DFT results

bare monoclinic HfO2(001), ordered monolayer of the thiol C8H18S (R-SH → RS* + H*, R = octyl, H* on a surface anion), 2.53 molecules per nm², 2 per cell; rev-vdW-DF2 (remark: this kind of calculation missed its lab check; such tilts were far too large; includes a rearrangement of the surface); average chain tilt angle with respect to the surface normal 65.5 deg
clean anatase TiO2(101) surface, ordered monolayer of the carboxylic acid C19H38O2 (R-COOH → RCOO* + H*, R = octadecyl, H* on a surface anion), 5.17 molecules per nm², 2 per cell; rev-vdW-DF2 (remark: this kind of calculation missed its lab check; such tilts were far too large); average chain tilt angle with respect to the surface normal 26 deg
bare Mo(110) surface, ordered monolayer of the carboxylic acid C7H6O2 (R-COOH → RCOO* + ½ H2, R = phenyl), 4.09 molecules per nm², 2 per cell; rev-vdW-DF2 (remark: this kind of calculation missed its lab check; such tilts were far too large; a carboxylate has bent over, and binds through its carbon too); average chain tilt angle with respect to the surface normal 28 deg
bare α-Al2O3(0001), ordered monolayer of the thiol C6HF5S (R-SH → RS* + H*, R = pentafluorophenyl, H* on a surface anion), 2.04 molecules per nm², 2 per cell; rev-vdW-DF2 (remark: this kind of calculation missed its lab check; such tilts were far too large; a surface atom has sunk, which raises the work function, and another form may be as low); average chain tilt angle with respect to the surface normal 82.5 deg
bare Cu(100) surface, ordered monolayer of the phosphonic acid C18H39O3P (R-PO(OH)2 → RPO3H* + ½ H2, R = octadecyl), 5.26 molecules per nm², 2 per cell; rev-vdW-DF2 (remark: this kind of calculation missed its lab check; such tilts were far too large; a proton has passed between the heads, so the equation gives their average form); average chain tilt angle with respect to the surface normal 26 deg